cubic SrTiO3(100) with a cubic perovskite RbCaF3(100) overlayer by r²SCAN+rVV10 → work of separation 1.13 J/m², shortest distance across 2.02 Å, interface dipole -1.72 eV
Fm-3m KI(100) on Fd-3m Si(100), fit 3 by r²SCAN+rVV10 → work of separation 0.403 J/m², shortest distance across 2.78 Å, interface dipole -1.75 eV